DFT results

When Cu3K3P2 in #166 is calculated with DFT-HSE06, the calculated band gap is 2.09 eV. We ran DFT-r2SCAN on magnesium hexafluorosilicate in #87 and found that its formation energy is -3.60 eV per atom. We ran DFT-r2SCAN on CoNpB4 in #65 and found that its density is 9.86 g/cm³, its energy above competing phases is -25 meV/atom, its cohesive energy is 6.18 eV/atom and its states at Fermi level is 0.15 per eV per atom. We ran r2SCAN+rVV10 on Ni7Te3 in #139 (remark: the magnetic order is undecided) and found that its magnetic moment is 0.24 μB per atom. When Fe2CuNa3O6 in #12 is calculated with r2SCAN+U, the formation energy is -1.56 eV per atom. We ran DFT-PBE on EuCs3Br3Cl2 in #7 and found that its formation energy is -1.94 eV per atom. When Na2P3 in #69 is calculated with r2SCAN+rVV10, the formation energy is -0.42 eV per atom. We ran DFT-HSE06 on AcNaFr2Cl6 in #148 and found that its calculated least direct gap is 6.23 eV, its density is 4.18 g/cm³ and its energy above competing phases is -17 meV/atom.